{"compound": "CSi3", "space_group": "R3m", "system": "neutral Si vacancy (next to 3 C), 28-atom cell", "method": "PBE", "D(E) averaged from about 0.4 eV below to about 0.4 eV above E_F [states/eV per atom]": 0.170}
{"compound": "lanthanum aluminum iodide (La₂Al₂I)", "space_group": "P6₃/mmc", "system": "neutral missing lanthanum atom (V_La), 30-atom supercell", "method": "r²SCAN", "D(E) averaged from about 0.4 eV below to about 0.4 eV above E_F [states/eV per atom]": 0.461}